{"formula": "TiW7", "sg": "Im-3m, No. 229", "xc": "r2SCAN", "volume [Å³ per atom]": 15.8}